Simulation summary

At the MACE-MPA-0 (machine-learned potential) level, the (11-20) surface of rhombohedral BaCeO3 (R-3c) (12.5 Å film) shows a surface energy of 0.71 J/m².
At the r²SCAN level, HgCu₂SbS₄ (Fmm2) shows a lattice constant a of 7.925 Å, a b lattice parameter of 7.933 Å, a c of 11.20 Å, a crystallographic density Dx of 5.451 g/cm^3, a mean nearest-neighbor separation of 2.366 Å and a mean separation ⟨d⟩ between mercury and its 4 closest neighbors of 2.579 Å.
According to r²SCAN, a (100)-oriented surface of ZrCuGeAs (P4/nmm) (film 9.2 angstroms in thickness) has a surface energy of 1.59 J/m².
According to HSE, a neutral missing arsenic atom (VAs) in BaNbAs (P4/nmm) (supercell size: 48 atoms) has a DOS within ~0.4 eV of EF of 0.403 states/eV per atom.
At the GGA-PBEsol level, a (010) film of Ti4Fe2As3 (about 11 Å thick ({10-10} on the underlying hexagonal axes), with Hf for the outermost Ti) shows a DOS within ~0.2 eV of EF of 0.862 states/eV per atom, an electron spin polarization in an energy window around EF of -23.37 % and a maximum local spin moment of 2.110 μB.
According to HSE, neutral copper in an interstitial position (Cuᵢ) in KHO (P2₁/c) (24-atom supercell, referenced to the pure elements) has an energy of formation of 3.41 eV.
At the HSE level, a (10-10)-oriented surface of Ta₂Co₃Si (P6₃/mmc) (film 12.5 angstroms in thickness) (remark: doubtful: it includes the strain energy of another functional's geometry) shows a surface energy of 3.25 J/m².
According to GGA-PBEsol, a neutral missing platinum atom (VPt) (next to 8 Pt and 4 Rh) in RhPt₆Au (P4/mmm) (32-atom supercell, referenced to the pure elements) has an energy of formation of 1.15 eV.
At the r²SCAN level, antimony-site bismuth (BiSb) in Zr₃Ti₃GaSb₂ (P-62m) (on 1 of 6 sublattice sites) shows a lattice constant a of 7.266 Å, a c of 3.947 Å, a mean distance between the dopant and its 9 nearest neighbours of 2.965 Å and a change in average atomic volume of 0.678 %.
At the HSE level, a neutral manganese interstitial (Mnᵢ) in MnAu₄Al₂ (I4/mmm) (28-atom supercell, referenced to the pure elements) (remark: doubtful: it includes the strain energy of another functional's geometry) shows an energy of formation of -0.64 eV.
According to GGA-PBEsol, yttrium-site zirconium (ZrY) in YAl₆ (P4/nbm) (on 1 of 4 sublattice sites) has a substitution energy E_sub of 0.80 eV.
According to r²SCAN, a (11-20)-oriented surface of MgCd₃S₃Se (P3m1) (film 8.3 angstroms in thickness) has a surface energy of 0.43 J/m².
At the GGA-PBEsol level, tin-site gallium (GaSn) in Zr₅SnGe₂ (Fmmm) (on 1 of 4 sublattice sites) shows a substitution energy E_sub of 0.48 eV.
According to r²SCAN, a (110)-oriented surface of Co₂PtNi₂ (I4/mmm) (film 5.5 angstroms in thickness) has a workfunction of 4.92 eV.
According to GGA-PBEsol, a (100) surface slab of Ta₂Al₃ (slab thickness of about 9 Å) has a workfunction of 4.26 eV.
According to TM, ZrAgZn2 (Fm-3m) has a DOS within ~0.2 eV of EF of 0.450 states/eV per atom and an avg. Fermi velocity vF of 5.109 10⁵ m/s.
According to r²SCAN, a (100)-oriented surface of Sc₅AsSe₄ (Immm) (film 7.6 angstroms in thickness) has a computed band gap of 0.00 eV.
At the r2SCAN+rVV10 level, Mg3NbCo8 (P3m1) shows a DOS within ~0.4 eV of EF of 0.848 states/eV per atom, an electron spin polarization in an energy window around EF of -49.08 % and a maximum local spin moment of 1.853 μB.
At the HSE level, Mo₂S₃Te (Pmc2₁) shows a computed band gap of 1.22 eV.
According to r²SCAN, zinc-site ruthenium (RuZn) in Zn₂SiO₄ (zinc silicate) (I-42d) (on 1 of 16 sublattice sites) (remark: doubtful: a missing or small moment may come from starting with too little spin, or none) has a net spin magnetic moment per cell of 2 μB.
At the GGA-PBEsol level, the (010) surface of Ga5P4Sb (Cm) (7.9 Å film) shows a VBM depth below vacuum of 5.14 eV.
At the WC level, Cs₃AgAuI (C2/c) (remark: doubtful) shows a conduction-band effective mass of 0.68 m_e.
According to GGA-PBEsol, magnesium-site molybdenum (MoMg) in wurtzite magnesium telluride (on 1 of 24 sublattice sites) has a computed E_gap (HOMO-LUMO) of 0.248 eV.
At the HSE12s level, a (11-20)-oriented surface of Hf₂ZrSiC₄ (P3m1) (film 5.2 angstroms in thickness) shows a computed band gap of 1.08 eV.